Simulation summary

With r2SCAN meta-GGA, we obtain for HfTi2AlC (P4/mmm) a number of electrons in occupied 2p states per C atom of 3.4 and a centroid of the occupied C 2p PDOS (EF = 0) of -3.86 eV.

With r2SCAN+rVV10, we obtain for Na2CaThSe4 (P2/m) a m*h (13° off [101]) of 0.89 m0, a m*h (13° off [10−1]) of 3.1 m0 and a hole effective mass along b of 3.2 m0.